Simulation summary

Crystal & Space group & Method & Result \\
\hline
LaRu$_2$Zn$_2$C & P4/mmm, no. 123 & r2SCAN & elastic constant C33 230.5 GPa; elastic constant C44 74.31 GPa; Poisson's ratio (Hill average) 0.257; longitudinal speed of sound in a polycrystal 5.726 km/s; transverse speed of sound in a polycrystal 3.276 km/s; elastic Debye temperature 431.9 K \\
ordered SnTaSe$_{3.5}$Te$_{0.5}$ & Pm, no. 6 & r2SCAN+D3(BJ) & density 7.085 g/cm³; mean distance to the nearest neighbour 2.666 Å; lattice constant a 6.411 Å; lattice constant b 3.695 Å; lattice constant c 12.66 Å; β of the conventional cell 90.11 ° \\